Computed values

[r²SCAN] LaCuZn (101) [Pnma] (remark: on (101), next to Cu, La and Zn): dissociation barrier of adsorbed N2 (r2SCAN) = 0.59 eV, r2SCAN transition-state energy for N2 dissociation = -0.40 eV, energy of dissociatively adsorbed N2 with adjacent fragments, using the r²SCAN functional = -2.55 eV
[r²SCAN] TiRu2OsAl2 (100) [Cmmm] (remark: on (100), next to Al and Ru): dissociation barrier of adsorbed N2 (r2SCAN) = 2.17 eV, r2SCAN activation energy for N2 dissociation from the gas phase = 1.31 eV, r2SCAN transition-state energy for N2 dissociation = 1.310 eV
[r²SCAN] Ti5AlGeSi8 (001) [P-1] (remark: on (001), next to Si and Ti): dissociation barrier of adsorbed N2 (r2SCAN) = 0.65 eV, r2SCAN transition-state energy for N2 dissociation = -0.02 eV, energy of dissociatively adsorbed N2 with adjacent fragments, using the r²SCAN functional = -1.40 eV
[r²SCAN] Y4RhSe3 (010) [Cmmm] (remark: on the Y2RhSe side of (010), next to Rh and Y): dissociation barrier of adsorbed N2 (r2SCAN) = 0.60 eV, r2SCAN transition-state energy for N2 dissociation = -0.49 eV, energy of dissociatively adsorbed N2 with adjacent fragments, using the r²SCAN functional = -1.29 eV